First-principles data

formula & system & method & remark & result \\
\hline
a-HfO2 with a surface OH coverage of 6.7 per nm² & HfCl4 adsorbed on a full inhibitor layer of butylphosphonic acid (bound by BuPO3H2 + OH* → PC4H10O3* + H2O; 3.3 per nm²), less one molecule per cell,, surface cell area 1.19 nm², p = 10 Pa & transition-state theory on r2SCAN+rVV10 & not checked against measurements; one patch of a glass that a learned potential made; with estimated vibrations & log10 of the equilibrium site occupancy (fraction of sites) by the intact molecule at 250 °C, neglecting reactions 0.0 \\
amorphous Al2O3 with 7.2 OH per nm² & tricarbonyl(trimethylenemethane)ruthenium adsorbed on a full inhibitor layer of (dimethylamino)trimethylsilane (bound by SiMe3(NMe2) + H* → SiC3H9* + C2H7N; 2.7 per nm²), less one molecule per cell,, 1.11 nm² cell, gas at 10 Pa & transition-state theory on r2SCAN+rVV10 & not checked against measurements; one patch of a glass that a learned potential made; the slab has a lower form; with estimated vibrations & log10 of the equilibrium site occupancy (fraction of sites) by the intact molecule at 250 °C, neglecting reactions -7.3 \\
clean Ru(0001) & tricarbonyl(trimethylenemethane)ruthenium adsorbed on a full inhibitor layer of (dimethylamino)trimethylsilane (bound by SiMe3(NMe2) → SiC5H14N* + ½ H2; 1.9 per nm²), surface cell area 1.57 nm², p = 10 Pa & transition-state theory on r2SCAN+rVV10 & not checked against measurements; it binds more strongly between the inhibitors; with estimated vibrations & log10 of the equilibrium site occupancy (fraction of sites) by the intact molecule at 250 °C, neglecting reactions -13.2 \\
NiAl (110), bare & MoCl5 adsorbed on a full inhibitor layer of aniline (bound by aniline → C6H6N* + ½ H2; 4.3 per nm²), surface cell area 0.92 nm², p = 10 Pa & transition-state theory on optB88-vdW//r2SCAN+rVV10 & not checked against measurements; the adsorbed precursor is ionized, so this holds only at about one per cell; with estimated vibrations & log10 of the equilibrium site occupancy (fraction of sites) by the intact molecule at 400 °C, neglecting reactions -7.0 \\